First-principles data

MACE-MPA-0+D3(BJ) (machine-learned potential) predicts that substitutional Bi on the Hf site in Hf2ZrTiSe8 [C2/m] (sublattice concentration 1/8) has a ΔE_sub of 3.93 eV.
DFT-r2SCAN predicts that substitutional I on the S site (4-fold site) in chalcostibite CuSbS2 [Pnma] (6.25% I-doped) has a unit-cell parameter a of 6.132 angstrom, a b-axis length of 3.826 angstrom, a c-axis lattice parameter of 14.90 angstrom, an average nearest-neighbor distance at the 2-coordinate dopant site of 2.619 angstrom and a lattice volume change on a per-atom basis of 4.040 %.
DFT-r2SCAN predicts that a neutral Nb vacancy (next to 3 Nb and 5 Ta) in Ta6Nb5 [C2/m] (periodic cell with 33 atoms) has an average outward displacement of the defect's nearest neighbors of -0.108 angstrom and a maximum change in position of a host atom of 0.190 angstrom.
DFT-r2SCAN predicts that Hf6CuZn5 [Immm] has a unit-cell parameter a of 4.628 angstrom, a b-axis length of 6.535 angstrom, a c-axis lattice parameter of 13.88 angstrom, a mass per unit volume of 11.56 g/cc, a ⟨d_NN⟩ of 2.820 angstrom and a minimum atomic pair distance r_min of 2.810 angstrom.
PET-OMat-S (machine-learned potential) predicts that PtPd4Ni4 [I4/mmm] has a mean atomic volume of 13.5 Å³ per atom.
DFT-PBEsol predicts that the (001) surface of Ir3Co4 [I4/mmm] (12.2 Å film) has a vacuum work function of 5.63 eV.
HSEsol gives the (1 0 0) surface plane of HfNb5C4 [C2/m] (thickness t = 19.9 Å) a calculated band gap E_g of 0.00 eV.
DFT-r2SCAN predicts that a neutral C vacancy (site 2 of 2) in Si2CGe [Pmc2_1] (periodic cell with 32 atoms) has an average outward displacement of the defect's nearest neighbors of -0.203 angstrom and a maximum change in position of a host atom of 0.428 angstrom.